Computed values

Q: What does DFT (PBEsol) give for the Al vacancy on Al-terminated fluorite AuAl2(111) (unreconstructed surface, lowest-energy termination) (remark: the same calculation in r2SCAN missed its lab check on pure metals' adatoms; this ideal face wouldn't be stable in equilibrium)?
A: The migration barrier is 0.91 eV and the activation energy of diffusion, formation plus migration (stoichiometric crystal at 300 °C) is 1.34 eV.

Task: estimate the PBEsol on r2SCAN geometries result for Ga diffusing interstitially in TiSi$_2$ in Fddd (lattice constants ordered as a < b < c) (remark: not checked against measurements).
Answer: migration barrier (along [100]) 0.46 eV, migration barrier (in all three dimensions) 0.51 eV, solution energy at the highest saddle (against bulk Ga) 3.34 eV, energy of the true interstitial above the lowest form, where it takes a host atom's site 0.16 eV and migration barrier as a true interstitial, never resting on a host atom's site 0.35 eV

Task: estimate the RPBE on r2SCAN geometries result for Os vacancy migration in Os in P6$_3$/mmc (matrix self-diffusion) (remark: not checked against measurements).
Answer: migration barrier (within the (001) plane) 2.99 eV and upper bound on the migration barrier (in all three dimensions) 3.16 eV

Task: estimate the r2SCAN meta-GGA result for Co migration by the vacancy mechanism in ZrN in Fm-3m (on N's site, paired with a vacancy of N) (remark: not checked against measurements; activation energies built on it missed their lab check).
Answer: migration barrier (in all three dimensions) 2.99 eV and top of the highest hop in which the guest moves (above the lowest guest-vacancy pair) 2.50 eV

Task: estimate the DFT (PBEsol) result for Pd_Al–V_Al defect complex in AlPd in P2$_1$3 (remark: the same calculation in r2SCAN missed its lab check on diffusion in compounds).
Answer: migration barrier 1.16 eV and activation energy of diffusion, formation plus migration (stoichiometric crystal at 300 °C) 4.45 eV

Task: estimate the r2SCAN meta-GGA result for Sn migration by the vacancy mechanism in fcc Ir in Fm-3m (path: the lowest for long-range travel, on Ir's site, paired with a vacancy of Ir).
Answer: migration barrier 2.93 eV

Q: What does RPBE give for the Hf adatom on Al/Hf-terminated CrB-type HfAl(111) (ideal cut, lowest-energy termination) (remark: the same calculation in r2SCAN missed its lab check on pure metals' adatoms; its lowest form is Hf on Al's site plus Al adatom; a lower path may exist; uses lower magnetic states in which it wasn't relaxed)?
A: The migration barrier (across [10-1]) is 1.56 eV, the activation energy of diffusion, formation plus migration (across [10-1], stoichiometric crystal at 300 °C) is 2.65 eV, the migration barrier counted from the lowest metastable state on its path (across [10-1]) is 1.35 eV and the saddle-point energy relative to the unreconstructed defect (across [10-1]) is 1.35 eV.

Q: What does RPBE give for the Si vacancy on the Ca-terminated (110) surface of CrB-type CaSi (unreconstructed surface, lowest-energy termination) (remark: the same calculation in r2SCAN missed its lab check on pure metals' adatoms; its lowest form is Ca vacancy plus Ca on Si's site; may not be converged with the cell's size; uses lower magnetic states in which it wasn't relaxed; this ideal face wouldn't be stable in equilibrium)?
A: The migration barrier (along [001]) is 0.82 eV, the activation energy of diffusion, formation plus migration (along [001], stoichiometric crystal at 300 °C) is 1.06 eV and the saddle-point energy relative to the unreconstructed defect (along [001]) is 0.58 eV.

Task: estimate the RPBE result for the Al vacancy on Al-terminated C2/m Al8Mo3(100) (ideal cut, lowest-energy termination, cell with β = 101°) (remark: the same calculation in r2SCAN missed its lab check on pure metals' adatoms).
Answer: migration barrier (along [0-10]) 0.76 eV, activation energy of diffusion, formation plus migration (along [0-10], stoichiometric crystal at 300 °C) 1.38 eV, migration barrier (across [0-10]) 1.71 eV and activation energy of diffusion, formation plus migration (across [0-10], stoichiometric crystal at 300 °C) 2.33 eV

Task: estimate the r2SCAN meta-GGA result for migration of the O$_{N}$–V$_{N}$ pair in β-Si$_3$N$_4$ in P6$_3$/m (path: the lowest for long-range travel along one line, charge +2) (remark: the pair may not be bound; not checked against measurements).
Answer: migration barrier 4.82 eV

Task: estimate the DFT (PBEsol) result for migration of the N$_{O}$–V$_{O}$ pair in tetragonal rutile SnO$_2$ (path: the lowest for long-range travel along one line, charge +1) (remark: not checked against measurements).
Answer: migration barrier 1.80 eV

Q: What does r2SCAN meta-GGA give for the Ni vacancy on Si-terminated MnP-type NiSi(011) (ideal cut, lowest-energy termination) (remark: this method missed its lab check on pure metals' adatoms; a lower path may exist; may not be converged with the cell's size)?
A: The migration barrier (across [100]) is 1.14 eV and the activation energy of diffusion, formation plus migration (across [100], stoichiometric crystal at 300 °C) is 1.91 eV.

Q: What does r2SCAN meta-GGA give for diffusion of the interstitial H along the Σ13 (510)[001] symmetric tilt grain boundary in diamond-cubic Si (defect charge state -1) (remark: not checked against measurements; no finite-size charge correction)?
A: The migration barrier (along [001]) is 0.67 eV, the migration barrier (along [1-50]) is 0.64 eV and the migration barrier in the easiest direction minus the bulk's is 0.22 eV.

Task: estimate the RPBE+D4 result for diffusion of the Al vacancy in bulk NiAl (remark: the same calculation in r2SCAN missed its lab check).
Answer: migration barrier 2.01 eV

Q: What does DFT (PBEsol) give for C diffusing interstitially in zinc-blende Si$_{0.5}$Ge$_{0.5}$ (an ordered alloy, path: the lowest for long-range travel, charge 0) (remark: not checked against measurements)?
A: The migration barrier is 0.75 eV, the migration volume (positive if pressure raises the barrier) is -2.9 Å³, the slope of the migration barrier with tensile biaxial strain in the (001) plane (minimum over orientations) is -80 meV/%, the slope of the migration barrier with tensile biaxial strain in the (001) plane (maximum over orientations) is 113 meV/%, the slope of the migration barrier with tensile strain under uniaxial stress along [110] (minimum over orientations) is -53 meV/% and the slope of the migration barrier with tensile strain under uniaxial stress along [110] (maximum over orientations) is 98 meV/%.

Q: What does r2SCAN meta-GGA give for N migration by the interstitial mechanism in monoclinic HfO2 in P21/c (path: the lowest for long-range travel within one plane, charge +3) (remark: not checked against measurements)?
A: The migration barrier is 1.80 eV, the migration volume (positive if pressure raises the barrier) is 5.2 Å³, the slope of the migration barrier with tensile biaxial strain in the (001) plane is -68 meV/% and the slope of the migration barrier with tensile strain under uniaxial stress along [100] is -9 meV/%.

Q: What does HSE06 on r2SCAN geometries give for Cu migration by the vacancy mechanism in ZrC in Fm-3m (on C's site, paired with a vacancy of C) (remark: not checked against measurements; a hybrid on so coarse a k-mesh is unreliable in a metal; activation energies built on it missed their lab check)?
A: The migration barrier (in all three dimensions) is 3.01 eV.

Task: estimate the optB86b-vdW on r2SCAN geometries result for Al diffusing interstitially in MoC in P$\bar{6}$m2 (remark: not checked against measurements).
Answer: migration barrier (within the (001) plane) 1.83 eV, upper bound on the migration barrier (in all three dimensions) 4.68 eV and solution energy at the highest saddle (against bulk Al) 7.37 eV

Task: estimate the optB86b-vdW on r2SCAN geometries result for vacancy-assisted Ni migration in Rh in Fm$\bar{3}$m (occupying the Rh lattice site, associated with a missing Rh atom) (remark: not checked against measurements).
Answer: migration barrier (in all three dimensions) 1.63 eV, top of the highest hop in which the guest moves (above the lowest guest-vacancy pair) 1.20 eV and solute-vacancy binding energy (positive if they attract) 0.05 eV

Task: estimate the r2SCAN meta-GGA result for B diffusing interstitially in hexagonal GaN (path: the lowest for long-range travel within one plane, charge +3) (remark: not checked against measurements).
Answer: migration barrier 1.23 eV

Q: What does optB86b-vdW on r2SCAN geometries give for vacancy-assisted Ti migration in Nb in Im$\bar{3}$m (occupying the Nb lattice site, associated with a missing Nb atom) (remark: not checked against measurements)?
A: The migration barrier (in all three dimensions) is 0.57 eV, the top of the highest hop in which the guest moves (above the lowest guest-vacancy pair) is 0.49 eV and the solute-vacancy binding energy (positive if they attract) is 0.13 eV.

Q: What does RPBE give for the Ni adatom on Si-terminated fluorite NiSi2(111) (unreconstructed surface, lowest-energy termination) (remark: the same calculation in r2SCAN missed its lab check on pure metals' adatoms; a lower path may exist; this ideal face wouldn't be stable in equilibrium)?
A: The migration barrier is 1.33 eV.

Q: What does r2SCAN meta-GGA give for Cu diffusing interstitially in rutile GeO$_2$ in P4$_2$/mnm (path: the lowest for long-range travel along one line, charge +2) (remark: not checked against measurements)?
A: The migration barrier is 0.41 eV and the migration volume (positive if pressure raises the barrier) is 0.5 Å³.

Task: estimate the r2SCAN meta-GGA result for Ir$_{i}$ in IrSi in Pnma (remark: this method missed its lab check on diffusion in compounds; the perfect crystal would probably distort at 0 K; a lower path may exist; the crystal distorts easily, so it may depend on the cell).
Answer: migration barrier (along a) 2.18 eV and migration barrier (along c) 2.18 eV